Computed values

formula; symmetry; functional; G_H [GPa]; Hill Young's modulus E_H [GPa]; second-order elastic constant C11 [GPa]; second-order elastic constant C12 [GPa]; second-order elastic constant C13 [GPa]; second-order elastic constant C33 [GPa]
AgTlSe2; P3m1; MACE-MPA-0 (machine-learned potential); 8.05; 22.54; 47.66; 33.17; 28.39; 64.84